DFT results

clean β-Si₃N₄(0001) slab, Cl atom (in Cl3Si; bonded to Si; one of 2 alike) of reacted SiCl4 (split into Cl3Si (on N and Si) and Cl (on Si)), surface coverage 0.67 nm⁻² | r2SCAN ΔSCF on r2SCAN+rVV10 geometries (remark: its lab check passed, but had no case like this; the surface is metastable, as it has a lower form; other products may be lower) | Cl 2p3/2 BE (vs. E_vac of the adsorbate-free surface, one-point calibration to experiment): 205.63 eV
an O vacancy in a stack of amorphous Al2O3 between TiN(001) electrodes, 2.2 Å from the electrode's outer plane at interface 1, at a site bonded to 3 Al + 1 Ti, 8.6×10¹³ per cm² | r2SCAN meta-GGA (remark: one site in one model) | change in the electrode's Bader electron count caused by the defect: 0.16 | shortest Al···Al distance across the vacancy site: 2.93 Å
amorphous InGaZnO_x (In/Ga/Zn molar ratio 5/1/6), O atom (bonded to 2 In and 1 Zn; to 2 In and 2 Zn without the defect; 2.21 Å from the defect) at an O vacancy holding two H (charge +2; as one H on metal and a hydroxyl; the missing O was bonded to 1 In, 1 Ga and 1 Zn; nearest metals Zn at 1.7 Å, Ga at 2.0 Å, In at 2.8 Å, Zn at 3.3 Å and Zn at 3.3 Å) | r2SCAN meta-GGA (remark: not checked against measurements; a learned potential made the glass; without the cell's charged background, about 0.2 eV higher per unit of positive charge; with the core hole its sign may differ) | initial-state O 1s binding energy relative to the average for oxygen in the defect-free film: -0.38 eV | initial-state contribution to the O 1s binding energy shift, referenced to the same atom with no defect present: 0.11 eV
amorphous Si2N2O with 1.7 NH2, 3.4 OH and 3.4 NH per nm², reaction N-H* + Ru(EtCp)2 → N-Ru(EtCp)* + EtCpH (Ru(EtCp)2 = bis(ethylcyclopentadienyl)ruthenium), 1.18 nm² cell | optB88-vdW//r2SCAN+rVV10 (remark: r2SCAN+rVV10 missed its lab check on barriers; its edge-sharing tetrahedra may be unusually reactive; one patch of a glass that a learned potential made; the slab has a lower form) | activation barrier relative to the adsorbed state: 2.11 eV | transition-state energy relative to the separated reactants: 0.97 eV
decomposition of adsorbed CH₃CHCHN(CH₃)CH₃ to adsorbed N(CH₃)₂ and adsorbed CH₃CHCH on Ni/Si-terminated NiSi(111) | optB88-vdW//rev-vdW-DF2 (remark: the same calculation in rev-vdW-DF2 missed its lab check) | activation barrier relative to the adsorbed reactant: 0.82 eV | E_TS − E(gas-phase reactant): -1.23 eV
sapphire (aluminium oxide), Al self-interstitial, charge -2, spin 1/2, about C3 symmetry, nucleus: Al with 3 O at 1.80 Å and 1 Al at 2.25 Å, part of the defect, 2.42 Å from the atom with the most spin | DD-PBE0 on HSE06 geometries (remark: the state is in doubt; the isotropic part lacks core polarization) | isotropic hyperfine parameter a for ²⁷Al: 428 MHz | axial part b of the aluminum-27 hyperfine interaction (A∥ = A_iso + 2b): 43.4 MHz
gaseous c-Si5H10⁻, doublet, anion of: cyclopentasilane | ωB97X-D3(BJ) | bond distance d(Si–H): 1.512 Å | r(Si–Si): 2.296 Å
bare CoSi2(111), ending in a Si-Co-Si trilayer, surface Co atom (bonded to 7 Si, and to Mo of the adsorbate; 0.5 Å below the adsorbate-free surface's top heavy atom) beside intact adsorbed MoO2Cl2, coverage 0.91 per nm² | PBEsol ΔSCF on r2SCAN+rVV10 geometries (remark: its lab check passed, but had no case like this; partly dissociated, with a bond stretched by over 18%; its calibration, in a metal, may not carry over) | E_B(Co 2p3/2) (E_F = 0, calibrated to one experimental line): 778.49 eV
reaction HfHCl₂(g) → HfHCl(g) + Cl(g) | CCSD(T)//ωB97X-D3(BJ) (remark: not checked against measurements) | dissociation energy at 0 K: 5.31 eV
a-SiO₂ with a surface OH coverage of 4.1 per nm², reaction C4H7O2* + H* → nPrCOOH at a full inhibitor layer of butanoic acid (bound by nPrCOOH + OH* → C4H7O2* + H2O; 3.4 per nm²), 1.45 nm² supercell | optB88-vdW//r2SCAN+rVV10 (remark: r2SCAN+rVV10 missed its lab check on layers' densities and losses; one patch of a glass that a learned potential made; the slab has a lower form) | reaction energy ΔE, products fully separated: 1.68 eV
adsorbed N atoms on the Si-terminated IrSi(011) facet (b < a < c setting), surface cell area 1.57 nm² | rev-vdW-DF2 (remark: not checked against measurements) | mean energy of formation per adsorbate from N₂(g) at 0.6 per nm²: 0.71 eV
cleavage of the Si–O bond by HCl in water for the Si(OH)₂F-OSiH₃ cluster model of SiO₂, 3 further explicit waters, etchant at 1 mol/L, its parts already together, a second alternative to the lowest path found, associative path | ωB97M-V/C-PCM//B3LYP-D4 (remark: this method missed its lab check) | overall free-energy barrier ΔG‡ (25 °C, largest climb from the reactants or any earlier minimum): 101.3 kJ/mol
Ge:As (Fd-3m, [As] = 3.4×10²⁰ cm⁻³, 0.781% of Ge sites), periodically doped with neutral impurities, r2SCAN cell parameters from before doping | r2SCAN meta-GGA (remark: not checked against measurements; rough, as the carriers share unlike valleys) | calculated shift in band-gap energy when only the dopants' lattice strain is included: -0.010 eV
amorphous InGaZnO_x (In/Ga/Zn molar ratio 1/1/4), O atom (neighbours Zn at 1.91 Å (which has 4 O), Zn at 1.96 Å (4 O), Zn at 2.00 Å (4 O), Zn at 2.11 Å (4 O); 3.46 Å from the defect) at an O vacancy holding one H (charge +1; as H on metal; the missing O was bonded to 4 Zn; nearest metals Zn at 2.1 Å, Zn at 2.3 Å, Zn at 2.4 Å, Zn at 2.6 Å and Zn at 3.3 Å) | r2SCAN meta-GGA (remark: not checked against measurements; a learned potential made the glass; includes a lasting rearrangement of the glass; without the cell's charged background, about 0.2 eV higher per unit of positive charge; with the core hole its sign may differ) | initial-state O 1s binding energy relative to the average for oxygen in the defect-free film: 0.14 eV | initial-state contribution to the O 1s binding energy shift, referenced to the same atom with no defect present: 0.66 eV
amorphous ternary oxide containing indium and gallium in a mole ratio of 3 to 1, In atom (bonded to 6 O; 3.38 Å from the defect) at interstitial H (charge -1; as H on metal; nearest metals Ga at 1.7 Å, In at 1.7 Å, Ga at 2.6 Å, In at 2.9 Å and In at 3.4 Å) | r2SCAN meta-GGA (remark: such values missed their lab check, which had only other elements; a learned potential made the glass; usually not the lowest form at this charge; includes a lasting rearrangement of the glass; the sign means little, as η is near 1) | indium-115 quadrupolar coupling C_Q: -94 MHz | quadrupole asymmetry parameter η: 0.96
a single Mo adatom on Ti(0001) under 1.5% of biaxial tension | DFT (PBEsol) (remark: not checked against measurements; functionals disagree on its spin) | activation barrier for atomic exchange between the adatom and the surface layer: 0.370 eV